Formula	Case	Method	Remark	Initial-state Ga 1s binding-energy shift (relative to its element's mean in the defect-free film) [eV]	Initial-state Ga 1s binding-energy shift (relative to the same atom without the defect) [eV]
a-InGaZnO4 (low density, 5.24 g/cc)	Ga atom (neighbours O at 1.78, 1.84, 1.87 and 1.90 Å; nearest metal In at 2.98 Å; 2.31 Å from the defect) at interstitial H (charge +1; as a hydroxyl; nearest metals Ga at 2.3 Å, Zn at 2.6 Å, Zn at 2.8 Å, Ga at 3.3 Å and In at 3.5 Å)	r²SCAN	not checked against measurements; a learned potential made the glass; without the cell's charged background, about 0.2 eV higher per unit of positive charge; with the core hole its sign may differ	0.36	0.54